Crystal	Symmetry	Method	Remark	Electron effective mass [electron masses]
GaIn2B2As5	Cm	N12	doubtful: the gap is so narrow that the bands may be inverted	0.24
Ag₂InGaF₆	No. 12	r2SCAN+SOC	-	0.68
AuAlSeS	Pma2	r2SCAN+rVV10+SOC	-	0.38
OsBiSb	No. 31	r2SCAN	doubtful	0.71
Ga₃In₂P₄Sb	No. 8	HSE06	-	0.09
Cd₂Zn₃Te₅	No. 119	r2SCAN	-	0.10
Mo₂SSe₂Te	No. 6	MVS	doubtful	0.68
BaZn2O3	Immm	PBEsol	-	0.29
P₂Se₃	No. 164	HSE06+D3(BJ)	doubtful	0.10
Ga₅AlAs₄Sb₂	No. 25	HSE06	-	0.07
Rb₂AgZrOF₅	No. 107	AM05	-	0.56
BaSr₃H₄P₄	No. 44	rev-vdW-DF2	-	0.53
In₆AlP₅As₂	No. 160	HSE06	-	0.08
Rb₂K₂BeAsP	No. 160	TM	-	0.29
HgIn₂SeTe₃	No. 1	PBEsol	-	0.06
Li₆As₂O₆SeS	No. 146	PBEsol	-	0.90